DFT results

Q: What does PBE+D3 give for SiO2 in No. 15 (-2.25% biaxial strain in the (001) plane, other dimensions held)?
A: The E_strained − E_unstrained is 5.134 meV/atom and the mean biaxial stress (tension positive) is -2.251 GPa.

Task: estimate the LAK result for FeNiSbBr in P3m1 (remark: doubtful).
Answer: net magnetization 0.53 μB/atom